With r2SCANh, we obtain for Sr24Ti7O36(CO4) (space group I-4m2) a net magnetization of 0.00 μB/atom. Calculations on hexagonal Ca₃Au₂Pb₃ intermetallic (space group #189) with r2SCAN yield a net magnetization of 0.00 μB/atom. With r2SCAN, we obtain for orthorhombic lutetium zinc sulfide Lu₂ZnS₄ (space group #62) a net magnetization of 0.00 μB/atom. With r2SCAN, we obtain for monoclinic yttrium hafnium nitride YHf₃N₄ (space group #12) a net magnetization of 0.00 μB/atom. With r2SCANh, we obtain for orthorhombic magnesium tin nitride (space group #33) a net magnetization of 0.00 μB/atom. Calculations on orthorhombic magnesium aluminum oxide Mg₂Al₂O₅ (space group #46) with r2SCAN+rVV10 yield a net magnetization of 0.00 μB/atom. With r2SCAN+rVV10, we obtain for AcBiSe (space group I4/mmm) a net magnetization of 0.00 μB/atom. Calculations on orthorhombic O48 Rh16 Se1 W7 (space group #69) with r2SCAN yield a net magnetization of 0.00 μB/atom. Calculations on monoclinic aluminium sulfide (space group #9) with r2SCAN+rVV10 yield a net magnetization of 0.00 μB/atom. Calculations on cubic HfNi₅ intermetallic (space group #216) with r2SCAN yield a net magnetization of 0.24 μB/atom. With r2SCAN+rVV10, we obtain for CsAsSe3 (space group P21/c) a net magnetization of 0.00 μB/atom. Calculations on HfTi4Te10 (space group P-3m1) with r2SCAN+rVV10 yield a net magnetization of 0.00 μB/atom. With r2SCAN, we obtain for orthorhombic LAO (space group #74) a net magnetization of 0.00 μB/atom. With PBEsol, we obtain for perovskite CaTcO₃ a net magnetization of 0.00 μB/atom. Calculations on hexagonal Ta₂CuGa₃ intermetallic (space group #194) with PBEsol yield a net magnetization of 0.00 μB/atom. Calculations on NiV9O15 (space group P-1) with r2SCAN+rVV10 (remark: the magnetic order is undecided) yield a net magnetization of 0.60 μB/atom.